Simulation summary

At the SevenNet-0+D3(BJ) (machine-learned potential) level, krypton (Kr) (P63/mmc) (uniaxial strain ε = +2% along [1-100]) shows a lowest optical phonon at the zone centre (negative if imaginary) of 28.42 cm⁻¹.
According to PET-OMat-S (machine-learned potential), the zirconium vanadium copper silicide ZrVCu2Si4 (P4mm) has a lowest optical phonon at the zone centre (negative if imaginary) of 134.4 cm⁻¹.